DFT results

Formula, Space group, System, Theory, Result
Sc2NiAs, "Amm2, No. 38", "-3% biaxial strain parallel to (001), zero out-of-plane strain", DFT (LDA), density of states within about 0.2 eV of the Fermi energy 0.672 states/eV per atom; mean Fermi velocity ⟨vF⟩ 2.617 10⁵ m/s
ZnZr3Ti2, P4/mmm, -, DFT (LDA), density of states within about 0.2 eV of the Fermi energy 1.219 states/eV per atom
Ta2Co, "I4/mcm, No. 140", -2% (001) biaxial strain, DFT-PBEsol, density of states within about 0.2 eV of the Fermi energy 0.806 states/eV per atom; energy relative to the unstrained structure 17.49 meV atom⁻¹; half-trace of the in-plane stress tensor (compression negative) -9.517 GPa
AgTi4, I4/mmm, on the lattice of AgAl4, DFT-PBEsol, density of states within about 0.2 eV of the Fermi energy 1.235 states/eV per atom